- Ga22O5Se23 (space group Cm): r2SCAN meta-GGA energy of formation -0.87 eV per atom
- Ga5As5H5IBr4 (space group Cm): r²SCAN+rVV10 energy of formation -0.40 eV per atom
- Mg4NiO5 (space group R-3m): r²SCAN+U energy of formation -2.69 eV per atom
- CsHf3Bi4As (space group P6/mmm): r2SCAN meta-GGA energy of formation -0.39 eV per atom
- NiCo2Te4 (space group Fd-3m): r2SCAN meta-GGA energy of formation -0.18 eV per atom
- WFeSi (space group F-43m): r²SCAN+rVV10 energy of formation -0.16 eV per atom
- Li3Mn3Sb2 (space group Cm): r2SCAN meta-GGA energy of formation -0.31 eV per atom
- MgInAlS4 (space group Imma): r²SCAN+rVV10 energy of formation -1.21 eV per atom